Relaxed structures from a DFT study of a vacancy of S next to interstitial H in ZnS (F-43m)

They can include metastable forms, forms that only their symmetry keeps from distorting, and reference structures, such as a clean host or a free molecule. Many lattices were held, and may come from another functional. Learned potentials proposed many of the starting structures, and made any amorphous part.

A supercell with the defect (1 H, 107 S and 108 Zn atoms, charge -1), relaxed in r2SCAN:
216
Lattice="0 16.1704 0 -16.1704 0 0 0 0 16.1704" pbc="T T T"
Zn -5.325 0.023 0.047
Zn -13.56 2.611 0.025
Zn -2.718 2.63 0.047
Zn -8.064 2.686 0.022
Zn -10.798 5.372 0.024
Zn -5.382 5.369 0.022
Zn -0.012 5.377 0.015
Zn -13.484 8.106 0.022
Zn -8.068 8.103 0.024
Zn -2.683 8.098 0.015
Zn -16.147 10.845 0.047
Zn -10.802 10.789 0.022
Zn -5.305 10.865 0.026
Zn -13.541 13.452 0.047
Zn -8.072 13.487 0.015
H -1.342 14.831 0.047
Zn -10.793 16.158 0.015
S -14.961 1.209 1.29
S -12.17 4 1.334
S -1.349 4.023 1.35
S -6.695 9.475 1.334
S -3.904 12.267 1.291
S -12.147 14.821 1.35
S -3.864 1.168 1.43
S -9.432 1.339 1.351
S -6.685 3.99 1.374
S -14.831 6.739 1.351
S -9.433 6.737 1.354
S -4.034 6.737 1.351
S -12.18 9.485 1.374
S -1.346 9.452 1.35
S -9.434 12.136 1.351
S -15.002 12.306 1.43
S -6.718 14.824 1.35
Zn -5.27 2.575 2.665
Zn -0.031 2.628 2.694
Zn -10.798 2.679 2.687
Zn -13.491 5.372 2.687
Zn -8.06 5.365 2.68
Zn -2.686 5.374 2.696
Zn -10.806 8.11 2.68
Zn -5.376 8.102 2.687
Zn -0.01 8.101 2.696
Zn -8.068 10.795 2.687
Zn -2.665 10.846 2.694
Zn -13.595 10.9 2.665
Zn -10.797 13.485 2.696
Zn -5.324 13.505 2.694
Zn -13.543 16.139 2.694
Zn -8.069 16.16 2.697
Zn -0.49 13.956 2.753
Zn -2.217 15.684 2.752
S -12.155 1.338 4.02
S -6.721 1.34 4.037
S -14.833 4.015 4.02
S -9.437 4.038 4.024
S -4.035 4.026 4.037
S -12.133 6.734 4.024
S -6.733 6.741 4.024
S -1.347 6.738 4.04
S -14.83 9.449 4.037
S -9.429 9.437 4.024
S -4.033 9.459 4.02
S -12.145 12.135 4.037
S -6.712 12.137 4.02
S -9.433 14.823 4.04
S -1.344 1.347 4.093
S -1.353 12.125 4.096
S -14.824 14.827 4.093
S -4.046 14.817 4.097
Zn -16.144 0.027 5.418
Zn -10.8 0.001 5.371
Zn -13.48 2.69 5.383
Zn -8.075 2.692 5.364
Zn -2.687 2.685 5.398
Zn -10.778 5.392 5.37
Zn -5.387 5.379 5.364
Zn 0.001 5.37 5.371
Zn -13.479 8.096 5.364
Zn -8.088 8.083 5.37
Zn -2.696 8.104 5.371
Zn -10.792 10.783 5.364
Zn -5.386 10.784 5.383
Zn -0.007 10.788 5.4
Zn -2.723 13.447 5.419
Zn -13.486 13.483 5.397
Zn -8.066 13.474 5.371
Zn -5.383 16.163 5.401
S -9.438 1.353 6.718
S -12.123 4.047 6.726
S -6.743 4.048 6.726
S -1.346 4.053 6.748
S -14.818 6.733 6.718
S -9.433 6.737 6.728
S -4.048 6.742 6.718
S -12.123 9.427 6.726
S -6.742 9.428 6.727
S -1.349 9.421 6.749
S -9.428 12.122 6.718
S -12.117 14.824 6.748
S -6.75 14.821 6.75
S -1.348 14.823 6.75
S -14.801 1.369 6.778
S -4.05 1.355 6.756
S -14.815 12.12 6.755
S -4.065 12.105 6.779
Zn -13.456 0.003 8.101
Zn -8.101 0.004 8.075
Zn -16.168 2.715 8.101
Zn -10.774 2.7 8.074
Zn -5.399 2.704 8.085
Zn -13.47 5.396 8.074
Zn -8.086 5.391 8.08
Zn -2.699 5.405 8.074
Zn -16.166 8.07 8.074
Zn -10.779 8.084 8.079
Zn -5.396 8.079 8.074
Zn -13.466 10.771 8.085
Zn -8.091 10.775 8.074
Zn -2.698 10.76 8.101
Zn -10.766 13.471 8.074
Zn -5.41 13.472 8.101
Zn -0.002 13.477 8.083
Zn -2.693 16.168 8.083
S -12.108 1.357 9.443
S -6.757 1.358 9.427
S -1.348 1.356 9.435
S -9.433 4.047 9.435
S -14.813 4.062 9.443
S -4.053 4.062 9.428
S -12.123 6.738 9.435
S -6.742 6.738 9.435
S -1.348 6.738 9.433
S -14.812 9.414 9.427
S -9.432 9.428 9.435
S -4.052 9.414 9.444
S -12.108 12.117 9.428
S -6.757 12.118 9.444
S -1.347 12.12 9.435
S -14.815 14.822 9.435
S -9.433 14.823 9.433
S -4.051 14.823 9.435
Zn -16.168 0.003 10.776
Zn -10.76 0.006 10.79
Zn -5.409 0.005 10.765
Zn -13.462 2.708 10.781
Zn -8.091 2.701 10.795
Zn -2.7 2.714 10.765
Zn -16.164 5.41 10.789
Zn -10.778 5.392 10.79
Zn -5.397 5.396 10.795
Zn -13.469 8.08 10.794
Zn -8.087 8.083 10.79
Zn -2.701 8.066 10.791
Zn -16.166 10.761 10.765
Zn -10.775 10.774 10.795
Zn -5.402 10.768 10.783
Zn -13.457 13.47 10.765
Zn -8.105 13.469 10.791
Zn -2.697 13.473 10.776
S -14.814 1.356 12.117
S -4.065 1.37 12.097
S -12.122 4.049 12.145
S -6.742 4.047 12.143
S -1.353 4.06 12.117
S -9.433 6.738 12.143
S -12.123 9.428 12.143
S -6.743 9.427 12.146
S -1.343 9.417 12.119
S -14.801 12.105 12.097
S -4.05 12.12 12.118
S -12.11 14.818 12.117
S -6.753 14.828 12.119
S -1.347 14.823 12.117
S -9.426 1.353 12.151
S -14.818 6.744 12.151
S -4.048 6.732 12.152
S -9.438 12.123 12.152
Zn -2.716 0.022 13.436
Zn -16.149 13.454 13.436
Zn -13.454 0.004 13.452
Zn -8.069 0.003 13.503
Zn -16.166 2.716 13.452
Zn -10.782 2.697 13.503
Zn -5.39 2.695 13.493
Zn -13.473 5.388 13.503
Zn -8.087 5.392 13.5
Zn -2.698 5.374 13.503
Zn -16.168 8.101 13.503
Zn -10.778 8.083 13.5
Zn -5.392 8.088 13.504
Zn -13.476 10.78 13.493
Zn -8.082 10.779 13.504
Zn -2.698 10.763 13.455
Zn -10.796 13.472 13.503
Zn -5.408 13.472 13.455
S -12.137 1.342 14.833
S -1.375 1.386 14.759
S -14.828 4.033 14.833
S -9.427 4.039 14.849
S -12.131 6.743 14.848
S -6.734 6.732 14.849
S -1.347 6.738 14.832
S -9.438 9.436 14.848
S -4.036 9.443 14.833
S -6.727 12.134 14.833
S -1.319 12.094 14.764
S -14.784 14.795 14.759
S -9.433 14.823 14.832
S -4.076 14.851 14.764
S -6.714 1.34 14.85
S -4.035 4.019 14.85
S -14.831 9.456 14.85
S -12.151 12.135 14.85
Zn -2.531 13.639 16.014
Zn -0.156 16.015 16.002
